Simulation summary

compound & system & functional & remark & result \\
\hline
(100) face of molybdenum with one nitrogen atom incorporated substitutionally in its first atomic layer & N relaxes off the site & rev-vdW-DF2 & this method missed its lab check on pure metals; metastable, as the impurity lies lower away from the site & formation energy of substitutional N at the Mo site relative to NH3(g) − 3/2 H2(g) and Mo(s) -0.53 eV; segregation energy relative to the equivalent site 4.6 Å below the surface (negative if this site is favored) -2.78 eV \\
CH2CHCH(ads) → CHCHCH(ads) + H(ads) on the Co(0001) surface & - & RPBE//rev-vdW-DF2 & - & Ea from the adsorbed reactant 0.51 eV \\
gaseous GaMe2(CF3)⁻ & doublet, anion of: dimethyl(trifluoromethyl)gallium & ωB97X-D3(BJ) & - & zero-point energy correction 2.266 eV \\
amorphous mixed oxide of indium, gallium and zinc in the atomic proportions 2:3:1 & Ga atom (bonded to 5 O; 2.51 Å from the defect) at an O vacancy holding two H (charge +2; as one H on metal and a hydroxyl; the missing O was bonded to 1 In and 2 Ga; nearest metals Ga at 2.0 Å, In at 2.0 Å, Ga at 2.5 Å, Zn at 3.5 Å and Ga at 3.5 Å) & LAK on r²SCAN geometries & such values missed their lab check; a learned potential made the glass & C_Q (e²qQ/h) of ⁷¹Ga -10.2 MHz \\